Relaxed structures from a DFT study of Mg on Si's site at the Si core of the 90° Shockley partial in SiC (F-43m)

They can include metastable forms and reference structures, such as a clean host or a free molecule. Learned potentials proposed many of the starting structures, and made any amorphous part.

The defect in the dipole's cell (C288MgSi287, charge +3, net moment 1 μB), relaxed in r2SCAN:
576
Lattice="15.0888 -15.1411 0.0158 16.9147 15.1411 -0.0209 0 0 12.3218" pbc="T T T"
C 12.058 -10.418 0.011
Si 13.837 -9.78 0.009
C 8.442 -7.891 0.017
C 13.824 -7.884 0.008
C 19.143 -7.873 0.008
Si 10.238 -7.251 0.01
Si 15.607 -7.255 0.007
Si 20.91 -7.247 0.008
C 15.641 -5.363 0.005
C 20.928 -5.378 0.009
C 10.263 -5.326 0.006
Si 22.701 -4.779 0.023
Si 6.606 -4.72 0.01
Si 12.082 -4.726 0.007
Si 17.431 -4.735 0.004
C 22.753 -2.897 0.022
C 27.851 -2.913 0.005
C 6.545 -2.817 0.002
C 12.168 -2.819 0.007
Si 14.016 -2.208 0.004
C 2.654 -0.315 0.002
C 14.239 -0.312 0.007
C 16.26 2.211 -0.003
C 27.274 2.155 0.003
Si 18.076 2.843 -0.007
Si 29.048 2.827 -0.009
Si 12.816 2.908 -0.006
C 18.147 4.732 -0.001
C 23.548 4.676 0.027
C 12.85 4.761 0.002
Si 19.949 5.349 0.003
Si 25.352 5.319 0.003
Si 9.346 5.408 -0.004
Si 14.627 5.38 -0.001
C 19.966 7.249 0
C 9.343 7.254 -0.001
C 14.633 7.254 0.004
Si 11.108 7.865 0.02
Si 16.402 7.887 -0.003
Si 21.756 7.874 0.005
C 11.085 9.722 0.046
C 16.368 9.775 -0.007
C 21.736 9.782 -0.007
Si 12.832 10.361 0.004
Si 18.132 10.404 -0.011
Si 23.544 2.75 0.063
Si 24.525 -2.32 0.168
C 25.059 -0.498 0.603
C 26.595 -0.492 1.313
Mg 8.528 0.427 1.444
C 13.064 -12.937 1.542
Si 14.821 -12.294 1.545
C 14.745 -10.407 1.547
C 20.048 -10.377 1.541
Si 16.508 -9.768 1.547
C 16.494 -7.885 1.546
C 21.78 -7.88 1.549
Si 12.928 -7.26 1.549
Si 18.263 -7.25 1.546
C 12.96 -5.353 1.549
C 18.292 -5.37 1.544
C 7.545 -5.316 1.55
Si 9.349 -4.676 1.53
Si 14.768 -4.735 1.545
Si 20.067 -4.75 1.547
C 20.145 -2.868 1.538
C 3.84 -2.821 1.549
C 14.865 -2.838 1.544
C 9.367 -2.714 1.499
Si 11.262 -2.187 1.524
Si 16.689 -2.209 1.536
C 22.167 -0.381 1.486
C 5.398 -0.289 1.538
C 11.494 -0.279 1.544
C 16.914 -0.321 1.521
Si 18.754 0.311 1.495
Si 30.183 0.312 1.504
Si 3.465 0.356 1.527
Si 13.442 0.363 1.543
C 3.286 2.231 1.528
C 13.609 2.23 1.538
C 18.95 2.197 1.525
C 8.444 2.448 1.516
Si 26.271 2.721 1.549
Si 20.792 2.8 1.531
Si 5.006 2.906 1.503
Si 15.416 2.858 1.537
C 15.484 4.738 1.54
C 20.842 4.704 1.54
C 26.245 4.66 1.538
C 10.233 4.808 1.54
Si 6.71 5.41 1.526
Si 11.99 5.399 1.549
Si 17.273 5.368 1.538
C 22.665 7.242 1.548
C 17.289 7.258 1.538
Si 13.752 7.882 1.547
Si 19.071 7.884 1.538
C 13.72 9.755 1.547
C 19.045 9.784 1.533
Si 15.468 10.398 1.534
Si 20.824 10.412 1.532
C 15.382 12.283 1.52
Si 17.12 12.928 1.517
C 16.913 14.821 1.507
Si 11.131 -9.812 1.552
C 11.13 -7.891 1.55
Si 7.543 -7.253 1.559
Si 23.549 -7.281 1.553
C 23.544 -5.439 1.559
Si 25.294 -4.83 1.625
Si 21.923 -2.27 1.552
Si 26.968 -2.327 1.552
Si 5.628 -2.198 1.555
Si 10.164 2.963 1.551
Si 22.652 5.317 1.566
C 11.994 7.254 1.556
C 25.265 -2.99 1.714
C 24.384 2.104 1.654
Si 23.919 0.231 1.866
C 29.291 -0.336 3.004
Si 21.336 0.268 3.015
Si 27.406 0.264 2.958
Si 7.621 2.959 3.042
C 15.732 -12.926 3.083
Si 17.471 -12.276 3.086
C 12.055 -10.426 3.087
C 17.404 -10.401 3.086
Si 13.835 -9.784 3.086
Si 19.154 -9.757 3.085
C 8.441 -7.896 3.097
C 13.824 -7.889 3.086
C 19.137 -7.89 3.085
Si 15.607 -7.257 3.085
Si 20.897 -7.264 3.087
Si 10.234 -7.247 3.088
C 15.642 -5.366 3.083
C 20.903 -5.412 3.086
C 10.249 -5.31 3.083
Si 22.67 -4.839 3.092
Si 6.646 -4.683 3.096
Si 12.071 -4.713 3.086
Si 17.43 -4.737 3.082
C 22.675 -3.016 3.088
C 27.855 -2.899 3.099
C 12.135 -2.798 3.083
C 17.527 -2.849 3.076
C 6.638 -2.715 3.098
Si 2.881 -2.211 3.081
Si 8.542 -2.154 3.12
Si 14 -2.203 3.079
Si 19.322 -2.223 3.075
C 2.665 -0.309 3.067
C 14.223 -0.311 3.079
C 19.535 -0.336 3.052
Si 0.833 0.327 3.06
Si 16.079 0.328 3.065
Si 10.763 0.401 3.13
Si 5.864 0.503 3.098
C 16.265 2.211 3.07
C 21.653 2.154 3.093
C 27.25 2.161 3.061
C 5.869 2.307 3.08
C 10.991 2.262 3.084
Si 18.08 2.84 3.068
Si 29.037 2.816 3.057
Si 12.779 2.874 3.087
C 12.842 4.745 3.087
C 18.152 4.732 3.075
C 23.544 4.674 3.127
C 7.578 4.808 3.089
Si 25.352 5.314 3.086
Si 9.345 5.416 3.077
Si 14.62 5.372 3.083
Si 19.953 5.35 3.08
C 14.631 7.249 3.084
C 9.34 7.261 3.085
C 19.974 7.257 3.078
Si 11.111 7.859 3.102
Si 16.399 7.885 3.079
Si 21.768 7.885 3.084
C 11.094 9.707 3.129
C 16.366 9.773 3.074
C 21.76 9.812 3.075
Si 12.831 10.364 3.092
Si 18.129 10.403 3.07
C 18.042 12.297 3.059
Si 14.472 12.918 3.051
Si 23.533 2.75 3.184
Si 24.357 -2.344 3.266
C 8.945 -0.325 3.289
C 23.841 -0.512 3.73
C 22.3 -0.501 4.402
C 26.739 -0.38 4.543
C 13.049 -12.94 4.617
Si 14.813 -12.299 4.621
C 14.74 -10.411 4.626
C 20.041 -10.368 4.633
Si 11.151 -9.79 4.629
Si 16.504 -9.771 4.625
C 11.14 -7.881 4.625
C 16.49 -7.888 4.625
C 21.777 -7.865 4.632
Si 7.541 -7.258 4.639
Si 12.933 -7.254 4.624
Si 18.259 -7.253 4.624
Si 23.548 -7.268 4.641
C 12.965 -5.351 4.619
C 18.286 -5.376 4.623
C 23.546 -5.42 4.645
C 7.546 -5.325 4.638
Si 20.06 -4.762 4.623
Si 9.361 -4.705 4.648
Si 14.77 -4.733 4.62
C 20.131 -2.89 4.618
C 3.825 -2.831 4.621
C 14.867 -2.838 4.613
Si 21.905 -2.326 4.609
Si 26.963 -2.269 4.629
Si 5.598 -2.196 4.62
Si 16.688 -2.207 4.613
C 5.301 -0.29 4.623
C 16.905 -0.319 4.605
Si 13.425 0.348 4.636
Si 18.728 0.316 4.594
Si 30.159 0.31 4.563
Si 3.442 0.355 4.615
C 3.277 2.233 4.614
C 13.627 2.225 4.618
C 18.937 2.203 4.611
C 8.45 2.34 4.639
Si 20.771 2.815 4.617
Si 26.342 2.801 4.634
Si 4.994 2.916 4.637
Si 15.421 2.853 4.615
Si 10.215 2.961 4.628
C 15.49 4.737 4.62
C 20.835 4.714 4.624
C 26.281 4.704 4.62
C 10.217 4.8 4.62
Si 22.645 5.327 4.648
Si 6.7 5.427 4.614
Si 11.992 5.394 4.63
Si 17.276 5.366 4.617
C 11.99 7.249 4.639
C 22.662 7.246 4.63
C 17.29 7.256 4.618
Si 13.753 7.878 4.626
Si 19.071 7.88 4.618
C 13.722 9.748 4.626
C 19.042 9.779 4.611
Si 15.468 10.399 4.613
Si 20.818 10.406 4.613
C 15.38 12.289 4.598
Si 17.119 12.929 4.596
C 16.908 14.823 4.571
Si 25.303 -4.817 4.683
C 25.28 -2.969 4.738
C 9.391 -2.782 4.674
Si 11.281 -2.171 4.653
C 11.571 -0.271 4.66
Si 8.472 0.534 4.737
C 24.559 2.139 4.739
Si 24.99 0.258 4.95
Si 21.508 0.26 6.043
Si 19.332 -2.219 6.149
C 19.619 -0.337 6.095
C 29.373 -0.339 6.119
Si 0.821 0.326 6.144
Si 16.083 0.326 6.145
Si 27.572 0.263 6.077
C 21.685 2.155 6.134
C 18.043 12.3 6.141
Si 14.477 12.909 6.139
C 15.722 -12.927 6.162
Si 17.46 -12.276 6.168
C 12.059 -10.42 6.17
C 17.4 -10.396 6.166
Si 13.837 -9.781 6.168
Si 19.147 -9.737 6.166
C 8.444 -7.896 6.179
C 13.824 -7.885 6.166
C 19.14 -7.869 6.165
Si 10.243 -7.263 6.171
Si 15.607 -7.255 6.165
Si 20.905 -7.239 6.169
C 10.273 -5.35 6.167
C 15.641 -5.363 6.162
C 20.926 -5.372 6.169
Si 22.7 -4.777 6.184
Si 6.599 -4.727 6.174
Si 12.087 -4.729 6.163
Si 17.43 -4.734 6.161
C 22.752 -2.895 6.183
C 27.852 -2.912 6.165
C 6.525 -2.824 6.172
C 12.183 -2.827 6.158
C 17.529 -2.844 6.155
Si 2.885 -2.211 6.165
Si 8.319 -2.191 6.156
Si 14.026 -2.203 6.157
C 2.662 -0.313 6.158
C 7.757 -0.318 6.165
C 14.271 -0.314 6.151
Si 6.034 0.381 6.197
Si 10.912 0.53 6.244
C 16.269 2.212 6.154
C 27.274 2.155 6.163
C 5.883 2.262 6.16
C 11.079 2.366 6.164
Si 23.544 2.749 6.223
Si 18.078 2.843 6.152
Si 29.048 2.826 6.151
Si 12.836 2.917 6.162
Si 7.583 2.983 6.157
C 18.15 4.732 6.159
C 23.548 4.674 6.188
C 7.578 4.816 6.153
C 12.869 4.775 6.167
Si 19.949 5.349 6.163
Si 25.352 5.316 6.165
Si 9.346 5.418 6.16
Si 14.635 5.388 6.163
C 19.966 7.248 6.161
C 9.341 7.259 6.163
C 14.639 7.261 6.166
Si 11.108 7.868 6.182
Si 16.405 7.891 6.159
Si 21.755 7.871 6.167
C 11.085 9.725 6.208
C 16.369 9.777 6.154
C 21.731 9.778 6.157
Si 12.832 10.362 6.165
Si 18.132 10.405 6.151
Si 24.525 -2.319 6.329
C 25.059 -0.497 6.764
Si 8.773 0.54 7.415
C 26.596 -0.491 7.473
C 9.408 -2.749 7.644
C 22.165 -0.38 7.646
C 13.062 -12.937 7.703
Si 14.818 -12.294 7.707
C 14.743 -10.407 7.708
C 20.034 -10.362 7.699
Si 11.133 -9.816 7.713
Si 16.505 -9.767 7.708
C 11.133 -7.9 7.712
C 16.492 -7.883 7.706
C 21.774 -7.867 7.707
Si 7.545 -7.253 7.72
Si 12.93 -7.264 7.708
Si 23.546 -7.276 7.715
Si 18.261 -7.247 7.707
C 12.966 -5.358 7.706
C 18.29 -5.367 7.704
C 23.543 -5.435 7.721
C 7.552 -5.313 7.71
Si 9.369 -4.693 7.684
Si 14.772 -4.735 7.704
Si 20.065 -4.745 7.707
C 20.143 -2.864 7.699
C 3.827 -2.825 7.714
C 14.873 -2.839 7.701
Si 21.922 -2.268 7.712
Si 26.969 -2.326 7.713
Si 5.601 -2.173 7.725
Si 11.324 -2.171 7.681
Si 16.694 -2.206 7.695
C 5.297 -0.274 7.748
C 11.705 -0.293 7.714
C 16.925 -0.319 7.677
Si 13.486 0.34 7.697
Si 18.757 0.312 7.654
Si 30.184 0.312 7.664
Si 3.453 0.35 7.714
C 3.265 2.231 7.692
C 13.643 2.224 7.699
C 18.954 2.199 7.686
C 8.458 2.343 7.661
Si 26.271 2.72 7.71
Si 20.793 2.801 7.691
Si 4.976 2.92 7.677
Si 15.429 2.856 7.697
Si 10.213 2.978 7.692
C 15.494 4.739 7.701
C 20.844 4.705 7.702
C 26.246 4.658 7.699
C 10.222 4.813 7.705
Si 22.654 5.317 7.727
Si 6.692 5.429 7.686
Si 11.996 5.4 7.705
Si 17.277 5.369 7.699
C 22.667 7.243 7.709
C 11.992 7.254 7.718
C 17.291 7.259 7.7
Si 13.753 7.883 7.707
Si 19.072 7.884 7.699
C 13.719 9.755 7.708
C 19.043 9.783 7.695
Si 15.468 10.398 7.695
Si 20.82 10.413 7.695
C 15.381 12.284 7.681
Si 17.118 12.928 7.679
C 16.914 14.822 7.665
Si 25.294 -4.828 7.786
C 24.384 2.104 7.815
C 25.265 -2.989 7.875
Si 23.918 0.232 8.027
C 9.077 -0.27 9.074
Si 27.407 0.264 9.119
C 15.724 -12.926 9.247
C 17.399 -10.399 9.248
Si 13.835 -9.785 9.248
Si 19.147 -9.75 9.248
C 13.824 -7.888 9.249
C 19.133 -7.884 9.247
Si 10.238 -7.252 9.248
Si 15.607 -7.256 9.247
Si 20.893 -7.258 9.247
C 15.642 -5.365 9.246
C 20.901 -5.407 9.247
C 10.26 -5.322 9.238
Si 12.081 -4.721 9.243
Si 17.43 -4.735 9.245
C 22.674 -3.014 9.249
C 12.162 -2.812 9.244
C 17.526 -2.846 9.24
C 6.653 -2.681 9.246
Si 2.872 -2.208 9.246
Si 14.023 -2.203 9.241
Si 19.322 -2.221 9.238
Si 8.585 -2.132 9.207
C 2.637 -0.31 9.242
C 14.282 -0.313 9.244
C 19.534 -0.334 9.216
C 29.292 -0.336 9.165
Si 0.825 0.325 9.227
Si 16.105 0.327 9.232
Si 21.336 0.269 9.178
Si 10.878 0.377 9.22
C 16.277 2.212 9.236
C 27.25 2.161 9.223
C 5.842 2.341 9.224
C 11.016 2.251 9.222
Si 18.087 2.842 9.231
Si 29.037 2.815 9.219
Si 12.798 2.874 9.23
Si 7.584 2.98 9.195
C 12.846 4.744 9.243
C 18.156 4.734 9.237
C 7.578 4.818 9.216
Si 25.353 5.314 9.247
Si 9.342 5.422 9.239
Si 14.623 5.372 9.24
Si 19.957 5.353 9.241
C 14.631 7.249 9.244
C 9.339 7.265 9.246
C 19.977 7.26 9.239
Si 16.4 7.884 9.239
Si 21.772 7.891 9.245
C 16.365 9.771 9.235
C 21.766 9.821 9.234
Si 18.127 10.402 9.232
C 18.035 12.294 9.222
Si 14.472 12.917 9.213
Si 17.463 -12.276 9.251
C 12.055 -10.427 9.251
C 8.444 -7.896 9.258
Si 22.669 -4.836 9.254
Si 6.654 -4.665 9.252
C 27.854 -2.899 9.26
Si 5.943 0.51 9.291
C 21.654 2.155 9.255
Si 23.533 2.751 9.345
C 23.545 4.675 9.288
Si 11.11 7.86 9.263
C 11.094 9.707 9.29
Si 12.831 10.364 9.253
Si 24.356 -2.343 9.427
C 23.841 -0.511 9.891
Si 8.249 0.547 10.475
C 22.3 -0.5 10.564
C 26.739 -0.38 10.704
Si 30.157 0.309 10.727
C 8.429 2.347 10.725
Si 10.185 2.935 10.742
C 16.901 14.822 10.738
C 13.047 -12.94 10.781
Si 14.812 -12.299 10.785
C 14.74 -10.41 10.79
C 20.039 -10.363 10.792
Si 11.151 -9.789 10.792
Si 16.504 -9.77 10.789
C 11.14 -7.877 10.79
C 16.49 -7.887 10.789
C 21.778 -7.865 10.785
Si 7.544 -7.251 10.797
Si 12.934 -7.254 10.788
Si 18.259 -7.253 10.788
Si 23.548 -7.268 10.802
C 12.966 -5.351 10.786
C 18.286 -5.376 10.787
C 23.545 -5.42 10.806
C 7.553 -5.313 10.793
Si 20.06 -4.762 10.787
Si 25.303 -4.817 10.844
Si 9.369 -4.693 10.786
Si 14.771 -4.733 10.786
C 20.131 -2.89 10.781
C 3.829 -2.829 10.778
C 9.417 -2.761 10.781
C 14.869 -2.837 10.785
Si 21.905 -2.326 10.771
Si 26.963 -2.269 10.79
Si 5.604 -2.172 10.779
Si 11.296 -2.195 10.795
Si 16.691 -2.207 10.781
C 5.247 -0.282 10.801
C 11.595 -0.294 10.786
C 16.911 -0.318 10.78
Si 3.442 0.349 10.78
Si 18.732 0.316 10.763
Si 13.479 0.352 10.774
C 3.274 2.233 10.775
C 13.625 2.227 10.778
C 18.939 2.204 10.777
Si 20.773 2.816 10.78
Si 26.343 2.801 10.796
Si 4.99 2.921 10.787
Si 15.427 2.857 10.774
C 15.489 4.737 10.78
C 20.836 4.716 10.786
C 26.282 4.705 10.782
C 10.213 4.78 10.773
Si 22.647 5.33 10.809
Si 6.7 5.426 10.767
Si 11.984 5.386 10.782
Si 17.277 5.367 10.778
C 11.988 7.243 10.799
C 17.29 7.256 10.779
C 22.665 7.251 10.79
Si 13.75 7.874 10.786
Si 19.072 7.882 10.779
C 13.72 9.745 10.787
C 19.044 9.78 10.771
Si 15.466 10.397 10.774
Si 20.822 10.411 10.772
C 15.378 12.287 10.76
Si 17.116 12.928 10.758
C 25.28 -2.969 10.899
C 24.56 2.139 10.9
Si 24.99 0.258 11.111
C 7.937 -0.354 11.982
Si 8.342 -2.166 12.242
Si 21.509 0.259 12.206
Si 27.571 0.263 12.239
C 15.726 -12.927 12.326
Si 17.466 -12.276 12.326
C 17.405 -10.397 12.33
Si 19.154 -9.742 12.329
C 17.53 -2.845 12.321
Si 2.889 -2.211 12.323
Si 19.333 -2.22 12.313
C 19.621 -0.339 12.261
C 29.371 -0.34 12.283
Si 0.818 0.326 12.309
Si 16.079 0.327 12.316
Si 6.131 0.386 12.28
Si 11.062 0.519 12.298
C 21.686 2.155 12.296
C 5.9 2.259 12.3
C 11.012 2.316 12.309
Si 7.608 2.969 12.314
C 7.579 4.816 12.291
C 18.045 12.299 12.301
Si 14.476 12.908 12.301
